At the r2SCAN level, an O atom (bonded to 1 In, 1 Ga and 1 Zn; 3.37 Å from the defect) at an O vacancy holding one H (charge -1; as H on metal; the missing O was bonded to 1 In and 2 Zn; nearest metals Zn at 1.7 Å, Zn at 1.9 Å, In at 2.3 Å, Ga at 3.3 Å and Ga at 3.7 Å) in amorphous In-Ga-Zn oxide (In:Ga:Zn = 1:2:1) (remark: such values missed their lab check; a learned potential made the glass; metals trap two of the electrons, and in HSE06 such forms are almost never as stable as charge +1) shows an electric quadrupole coupling constant C_Q of the O-17 nucleus of 4.44 MHz and an asymmetry parameter of the nuclear quadrupole interaction of 0.82. According to LAK on r²SCAN geometries, an O atom (bonded to 2 In and 2 Zn; to 2 In and 1 Zn without the defect; 3.45 Å from the defect) at interstitial H (charge -1; as a hydroxyl; nearest metals Zn at 2.5 Å, Zn at 2.5 Å, Zn at 2.5 Å, Zn at 2.6 Å and Zn at 3.1 Å) in non-crystalline In-Zn oxide of metal composition In:Zn = 1:5 (remark: such values missed their lab check; a learned potential made the glass; it may ionize in a larger cell; metals trap two of the electrons, and in HSE06 such forms are almost never as stable as charge +1) has an electric quadrupole coupling constant C_Q of the O-17 nucleus of 2.86 MHz. At the LAK on r²SCAN geometries level, an O atom (bonded to 3 In and 1 Zn; 3.11 Å from the defect) at an O vacancy with one H 2.8 Å away (charge -1; as H on metal; the missing O was bonded to 3 In; the metals nearest to the vacant site are In at 1.5 Å, In at 1.9 Å, In at 2.3 Å, In at 2.8 Å and In at 3.4 Å) in amorphous In-Zn oxide (In:Zn = 5:1) (remark: such values missed their lab check; a learned potential made the glass; metals trap two of the electrons, and in HSE06 such forms are almost never as stable as charge +1) shows an electric quadrupole coupling constant C_Q of the O-17 nucleus of 4.81 MHz. At the r²SCAN with semicore states level, an O atom (bonded to 4 In at 2.15 to 2.37 Å) in non-crystalline In-Zn oxide of metal composition In:Zn = 2:1 (quenched, defect-free, sample ID 4) (remark: such values missed their lab check; a learned potential made the glass) shows an electric quadrupole coupling constant C_Q of the O-17 nucleus of 3.69 MHz. At the LAK on r²SCAN geometries level, an O atom (bonded to 3 Ga; 3.55 Å from the defect) at interstitial H (charge -1; as H on metal; nearest metals Ga at 1.5 Å, Ga at 3.3 Å, Zn at 3.3 Å, Ga at 3.3 Å and Ga at 3.4 Å) in non-crystalline Ga-Zn oxide of metal composition Ga:Zn = 2:1 (remark: such values missed their lab check; a learned potential made the glass; usually not the lowest form at this charge; includes a lasting rearrangement of the glass; the sign means little, as η is near 1) shows an electric quadrupole coupling constant C_Q of the O-17 nucleus of 4.41 MHz. At the r2SCAN level, an O atom (bonded to 1 Ga and 2 Zn; 3.06 Å from the defect) at interstitial H (charge -1; as H on metal; nearest metals Zn at 1.6 Å, Zn at 1.8 Å, Ga at 2.8 Å, Zn at 2.9 Å and Zn at 2.9 Å) in non-crystalline Ga-Zn oxide of metal composition Ga:Zn = 1:1 (remark: such values missed their lab check; a learned potential made the glass; usually not the lowest form at this charge) shows an electric quadrupole coupling constant C_Q of the O-17 nucleus of 4.52 MHz and an asymmetry parameter of the nuclear quadrupole interaction of 0.83. According to HSE06 on r²SCAN geometries, an O atom (bonded to 3 In and 1 Zn; 3.22 Å from the defect) at an O vacancy with one H 2.3 Å away (charge -1; as H on metal; the missing O was bonded to 1 In and 3 Zn; the metals nearest to the vacant site are In at 1.5 Å, Zn at 1.7 Å, Zn at 1.9 Å, Zn at 2.4 Å and Zn at 3.4 Å) in amorphous In-Zn oxide (In:Zn = 1:1) (remark: such values missed their lab check; a learned potential made the glass; it may ionize in a larger cell; metals trap two of the electrons, and in HSE06 such forms are almost never as stable as charge +1) has an electric quadrupole coupling constant C_Q of the O-17 nucleus of 2.98 MHz. According to LAK on r²SCAN geometries, an O atom (bonded to 1 In and 2 Ga at 1.84 to 2.11 Å) in non-crystalline In-Ga oxide of metal composition In:Ga = 1:5 (quenched, defect-free, sample ID 5) (remark: such values missed their lab check; a learned potential made the glass) has an electric quadrupole coupling constant C_Q of the O-17 nucleus of 3.92 MHz. At the LAK on r²SCAN geometries level, an O atom (bonded to 1 In and 2 Ga; to 2 In and 2 Ga without the defect; 2.20 Å from the defect) at interstitial H (charge -1; as a hydroxyl; nearest metals Ga at 2.3 Å, In at 2.7 Å, In at 2.8 Å, In at 3.1 Å and Ga at 3.2 Å) in amorphous In-Ga-Zn oxide (In:Ga:Zn = 2:3:1) (remark: such values missed their lab check; a learned potential made the glass; it may ionize in a larger cell; metals trap two of the electrons, and in HSE06 such forms are almost never as stable as charge +1; the sign means little, as η is near 1) shows an electric quadrupole coupling constant C_Q of the O-17 nucleus of 3.29 MHz. At the HSE06 on r²SCAN geometries level, an O atom (of a hydroxyl; neighbours Ga at 1.96 Å (which has 5 O), In at 2.23 Å (6 O); H at 0.971 Å; 0.97 Å from the defect) at interstitial H (charge +1; as a hydroxyl; nearest metals Ga at 2.5 Å, Ga at 2.7 Å, Ga at 2.7 Å, In at 2.7 Å and Ga at 3.3 Å) in non-crystalline In-Ga oxide of metal composition In:Ga = 1:2 (remark: such values missed their lab check; a learned potential made the glass; the sign means little, as η is near 1) shows an electric quadrupole coupling constant C_Q of the O-17 nucleus of -6.92 MHz and an asymmetry parameter of the nuclear quadrupole interaction of 1. At the LAK on r²SCAN geometries level, an O atom (of a hydroxyl; neighbours Zn at 2.00 Å (which has 4 O), Ga at 2.14 Å (5 O), In at 2.46 Å (6 O); H at 0.970 Å; 0.97 Å from the defect) at interstitial H (charge -1; as a hydroxyl; nearest metals Zn at 2.7 Å, Ga at 2.7 Å, Ga at 2.9 Å, In at 2.9 Å and Ga at 3.2 Å) in a-InGaZnO (In:Ga:Zn = 1:3:2) (remark: such values missed their lab check; a learned potential made the glass; metals trap two of the electrons, and in HSE06 such forms are almost never as stable as charge +1) shows an electric quadrupole coupling constant C_Q of the O-17 nucleus of -6.67 MHz and an asymmetry parameter of the nuclear quadrupole interaction of 0.30. At the LAK on r²SCAN geometries level, an O atom (bonded to 4 Zn; 3.23 Å from the defect) at an O vacancy (charge +2; the missing O was bonded to 4 Zn; nearest metals Zn at 2.1 Å, Zn at 2.6 Å, Zn at 2.7 Å, Zn at 2.8 Å and Zn at 3.4 Å) in amorphous Ga-Zn oxide (Ga:Zn = 1:5) (remark: such values missed their lab check; a learned potential made the glass) shows an electric quadrupole coupling constant C_Q of the O-17 nucleus of 1.70 MHz.